Simulation summary

At the r2SCAN-D4//ωB97X-D3(BJ) level, the gas-phase dissociation PH(NHMe)2 → P(NHMe)2 + H (remark: not checked against measurements) shows a bond dissociation energy at 0 K of 3.13 eV.
According to r2SCAN-D4//ωB97X-D3(BJ), the gas-phase dissociation GeMe3(CH2Ph) → GeMe2(CH2Ph) + CH3 (remark: not checked against measurements) has a bond dissociation energy at 0 K of 3.13 eV.
According to PBE0-D3(BJ)//ωB97X-D3(BJ), the gas-phase dissociation Al(O)Me → AlO + CH3 (remark: not checked against measurements) has a bond dissociation energy at 0 K of 3.00 eV.
According to B2GP-PLYP-D3(BJ)//ωB97X-D3(BJ), the gas-phase dissociation PH2(OEt) → PH(OEt) + H (remark: not checked against measurements) has a bond dissociation energy at 0 K of 3.21 eV.
According to ωB97M-V//ωB97X-D3(BJ), the SiHClBr + Cl channel of gas-phase SiHCl2Br dissociation (remark: not checked against measurements) has a bond dissociation energy at 0 K of 4.73 eV.
At the PBE0-D3(BJ)//ωB97X-D3(BJ) level, the gas-phase dissociation HNsBu2 → CH3CHNHCH(CH3)CH2CH3 + C2H5 (parent molecule: di-sec-butylamine) (remark: not checked against measurements) shows a bond dissociation energy at 0 K of 3.14 eV.
At the PBE0-D3(BJ)//ωB97X-D3(BJ) level, the gas-phase dissociation InF3(PMe3) → InF3 + PMe3 (remark: not checked against measurements) shows a bond dissociation energy at 0 K of 1.71 eV.
According to PBE0-D3(BJ)//ωB97X-D3(BJ), the CrF4 + O channel of gas-phase CrOF4 dissociation (remark: not checked against measurements; the double hybrid and the other functionals disagree) has a bond dissociation energy at 0 K of 1.31 eV.
At the r2SCAN-D4//ωB97X-D3(BJ) level, the IrClBr + Br channel of gas-phase IrClBr2 dissociation (remark: not checked against measurements) shows a bond dissociation energy at 0 K of 2.31 eV.
According to PBE0-D3(BJ)//ωB97X-D3(BJ), the gas-phase dissociation ZnH(NMe2) → ZnH + NMe2 (remark: not checked against measurements) has a bond dissociation energy at 0 K of 2.79 eV.
According to r2SCAN-D4//ωB97X-D3(BJ), the RuBr2 + Cl channel of gas-phase RuClBr2 dissociation (remark: not checked against measurements) has a bond dissociation energy at 0 K of 2.89 eV.
At the PBE0-D3(BJ)//ωB97X-D3(BJ) level, the GeH(CO) + H channel of gas-phase GeH2(CO) dissociation (remark: not checked against measurements) shows a bond dissociation energy at 0 K of 2.59 eV.